Q: What does r²SCAN+rVV10 give for the band of the O-H stretch of hydrogen-bonded OH bonded to Si (one mode per cell) at the reacting site after the step O-H* + Hf(MeCp)2Me(OMe) → O-Hf(MeCp)2Me* + MeOH on α-cristobalite SiO2(101) with 4.9 single silanols per nm² (1.6 nm² cell) (remark: such values missed their lab check in r2SCAN+rVV10; the product may have lower forms)?
A: The harmonic wavenumber is 3594 cm-1 and the harmonic wavenumber with D in place of H is 2618 cm-1.

Q: What does DFT (PBEsol) give for the band of the bend of OH bonded to two Zn (mixed with the bend of OH bonded to Ga; the higher in wavenumber of 2 such; one mode per cell) at the reacting site before the step O-SiH2(NEt2)* + H2O → O-SiH2(OH)* + HNEt2 (earlier: SiH2(NEt2)2 binds at O-H and loses NEt2 as HNEt2) on amorphous InGaZnO4 with 6.9 OH per nm² (1.2 nm² cell) (remark: such values missed their lab check in r2SCAN+rVV10; one small patch, and a learned potential made the glass)?
A: The harmonic wavenumber is 929 cm-1.

Q: What does rev-vdW-DF2 give for the band of the symmetric B-H stretch of BH2 bonded to two Ge (one mode per cell) at the reacting site after the step B2H6(g) → BH3* + BH3(g) (at two bonded surface atoms (bare Ge and bare Ge)) on Si(110) covered with hydrogen except at the reacting site (1.3 nm² cell) (remark: the product may have lower forms)?
A: The harmonic wavenumber is 2485 cm-1.

Task: estimate the DFT (PBEsol) result for the band of the Si-N stretch of NH2 bonded to Si (mixed with the wag of NH2 bonded to Si; the lower in wavenumber of 2 such; one mode per cell) at the reacting site before the step N-H* + SiMe3(NMe2) → N-SiMe3* + HNMe2 on a-Si3N4 with NH2 and NH surface densities of 4.3 and 4.3 nm⁻² (1.2 nm² cell) (remark: such values missed their lab check in r2SCAN+rVV10; one small patch, and a learned potential made the glass).
Answer: harmonic wavenumber 763 cm-1

Task: estimate the HSE06 at r²SCAN's lattice result for Sn on C's site next to interstitial C in C (Fd-3m) (charge +1, Cs symmetry, local vibrational mode: the 3rd highest of 4 found about its light atoms, mostly of atoms other than the defect's C) (remark: the defect has a further local mode, which wasn't calculated).
Answer: harmonic wavenumber 1429 cm-1

Q: What does rev-vdW-DF2 give for the band of the antisymmetric Al-O stretch of O bonded to three Al (mixed with the Al-O stretch of O bonded to Al and Mo; the higher in wavenumber of 2 such; one mode per cell) at the reacting site after the step MoO2Cl2 → MoOCl2* + O* on bare (111)-oriented Al (1.1 nm² cell) (remark: such values missed their lab check in r2SCAN+rVV10; the product may have lower forms)?
A: The harmonic wavenumber is 594 cm-1.

Q: What does rev-vdW-DF2 give for the band of the symmetric Rh-C stretch of CH3 bonded to two Rh (one mode per cell) at the reacting site after the step OMe* → O* + CH3* (earlier: OMe is adsorbed alone) on bare Rh(111) (1.0 nm² cell) (remark: such values missed their lab check in r2SCAN+rVV10; the product may have lower forms)?
A: The harmonic wavenumber is 426 cm-1.

Q: What does r²SCAN+rVV10 give for the band of the bend of OH bonded to two Hf (mixed with the Hf-O stretch of OH bonded to two Hf; the 4th highest in wavenumber of 4 such; one mode per cell) at the reacting site after the step O-H* + HfCl4 → O-HfCl3* + HCl on amorphous HfO2 surface model (OH coverage = 6.7 nm⁻²) (1.2 nm² cell) (remark: such values missed their lab check in r2SCAN+rVV10; one small patch, and a learned potential made the glass; the product may have lower forms)?
A: The harmonic wavenumber is 493 cm-1.

Task: estimate the DFT (PBEsol) result for the band of the skeletal bend at W bonded to five F and O (mixed with the Ru-F stretch of F bonded to Ru and W; one mode per cell) at the reacting site after the step WF6 → WF5* + F* on Ru(0001) surface with a (2×2) overlayer of O in hcp hollows at 0.25 ML coverage (1.0 nm² cell) (remark: such values missed their lab check in r2SCAN+rVV10; the product may have lower forms).
Answer: harmonic wavenumber 344 cm-1

Task: estimate the RPBE at r²SCAN's lattice result for the H(i)-Vac(C) complex in β-SiC (3C polytype, charge +1, Cs but nearly C2v symmetry, local vibrational mode: the 2nd highest of 2, a bend or wag of H across its bonds to Si and Si) (remark: may lie within the host's longitudinal optical band).
Answer: harmonic wavenumber (90-site cell, one k-point) 975 cm-1

Task: estimate the r2SCAN meta-GGA result for the Se(P)-Be(In) complex in zinc-blende InP (F-43m, no. 216) (charge 0, C3v symmetry, local vibrational mode: the 2nd highest of 4) (remark: may lie within the host's longitudinal optical band).
Answer: harmonic wavenumber 354 cm-1 and harmonic wavenumber (64-site cell, one k-point) 355 cm-1

Task: estimate the RPBE at r²SCAN's lattice result for the Na(Zn)-Al(Zn) complex in wurtzite ZnO (P63mc, no. 186) (charge 0, C1 symmetry, local vibrational mode: the 3rd highest of 7) (remark: its lab check passed, but had no case like this).
Answer: harmonic wavenumber 680 cm-1

Q: What does HSE06 hybrid DFT give for the H(i)-Cl(S) complex in molybdenite (MoS2) (P63/mmc, no. 194) (2H polytype, at the measured lattice, charge -1, Cs symmetry, local vibrational mode: the 2nd highest of 4)?
A: The harmonic wavenumber (72-site cell, one k-point) is 1235 cm-1.

Task: estimate the PBEsol at r²SCAN's lattice result for the F(i)-P(N) complex in hexagonal GaN (charge +1, Cs symmetry, local vibrational mode: the 2nd highest of 4, mainly a stretch of Ga-P, in a phonon gap) (remark: its lab check passed, but had no case like this).
Answer: harmonic wavenumber 472 cm-1

Task: estimate the rev-vdW-DF2 result for the band of the bend of CH bonded to two C, Ir and Pt (mixed with the C-C stretch of CH bonded to two C and Pt; C-C stretch of CH2 bonded to C and Ir; the highest in wavenumber of 4 such; one mode per cell) at the reacting site after the step Pt(MeCp)Me3 → C9H15Pt* + H* (Pt(MeCp)Me3 dissociates at a C-H bond of the ring's methyl) on p(2×2)-O on Ir(111) at a quarter monolayer in fcc hollows (1.0 nm² cell) (remark: such values missed their lab check in r2SCAN+rVV10; the product may have lower forms).
Answer: harmonic wavenumber 1163 cm-1

Task: estimate the PBEsol at r²SCAN's lattice result for the Y(Al)-C(O) complex in α-Al2O3 (charge +3, C1 symmetry, local vibrational mode: the 2nd highest of 2, mainly a stretch of O-C) (remark: its lab check passed, but had no case like this).
Answer: harmonic wavenumber 957 cm-1